Computed values

[TASK] Be5STe4 [R3m]: theoretical lowest direct bandgap = 3.237 eV
[ωB97X] InGa2N3 [P3m1, #156], -1.2% equibiaxial strain in (0001): theoretical lowest direct bandgap = 6.312 eV
[GW (G0W0 from PBE)] LiHf2N3 [P-3m1, #164]: theoretical lowest direct bandgap = 3.603 eV
[hybrid DFT (HSE06)] Ca2AuAs [Fm-3m, #225]: theoretical lowest direct bandgap = 0.371 eV
[HSE06+D3(BJ)] InBiSb2Se2Te4 [Pm, #6]: theoretical lowest direct bandgap = 0.879 eV
[DFT-PBEsol] Ga4NP2As [Pmm2, #25]: theoretical lowest direct bandgap = 0.182 eV
[SCAN0] Hg4SSeTe2 [P-42m], on the lattice of Cd4SSeTe2 (remark: doubtful: the run may have ended in a false, metastable or unconverged electronic or spin state): theoretical lowest direct bandgap = 0.461 eV
[DD-r2SCANH] indium antimonate (InSbO4) [I-4, #82]: theoretical lowest direct bandgap = 6.138 eV
[hybrid DFT (HSE06)] K5H4F [R-3m, #166], under +1.2% shear between [0001] and [11-20]: theoretical lowest direct bandgap = 4.745 eV, E(ε) − E(0) = 0.127 meV/atom, stress in shear = 0.154 GPa
[HSEsol] zinc metatitanate (ZnTiO3) [P-1, #2], -1% equibiaxial strain in (001): theoretical lowest direct bandgap = 4.942 eV; vs experiment: unstrained ZnTiO3 (R-3): band gap 3.1 eV
[DD-r2SCANH+SOC] In3NbS4 [I-43m]: theoretical lowest direct bandgap = 2.766 eV
[r2SCAN+D3(BJ)] antimony phosphate (SbPO4) [Cmcm, #63]: theoretical lowest direct bandgap = 4.395 eV
[HSE12s] Ga3In2P4Sb [Imm2]: theoretical lowest direct bandgap = 0.856 eV
[MN15] Ba4SrO5 [I4/m], +3.38% shear strain between [110] and [001]: theoretical lowest direct bandgap = 4.965 eV
[HSE06+D3(BJ)] AlAsSiSe [P3m1, #156]: theoretical lowest direct bandgap = 2.291 eV
[hybrid DFT (HSE06)] LaCu2BiO2Se2 [P4mm, #99], +1.5% equibiaxial strain in (100): theoretical lowest direct bandgap = 0.907 eV, E(ε) − E(0) = 3.580 meV/atom, mean biaxial stress (tension positive) = 2.108 GPa
[DD-PBE0] InGa3Al4N8 [P3m1]: theoretical lowest direct bandgap = 2.873 eV
[r2SCAN+D3(BJ)] GaB3N2P2 [Imm2]: theoretical lowest direct bandgap = 1.336 eV
[hybrid DFT (HSE06)] InGaAl4N3P3 [Cm, #8]: theoretical lowest direct bandgap = 1.219 eV
[DFT (r2SCAN)] LiCdAs [P6_3mc, #186]: theoretical lowest direct bandgap = 0.247 eV
[DD-PBE0] CsMgAuTe2 [Cmme, #67]: theoretical lowest direct bandgap = 3.494 eV
[B3PW91] 1T-hafnium disulfide, +1% equibiaxial strain in (0001): theoretical lowest direct bandgap = 3.159 eV
[r2SCANh] BaCaTe2 [R-3m, #166]: theoretical lowest direct bandgap = 3.081 eV
[hybrid DFT (HSE06)] Li2PbGeS3Se [Cm, #8], -2% equibiaxial strain in (010): theoretical lowest direct bandgap = 2.894 eV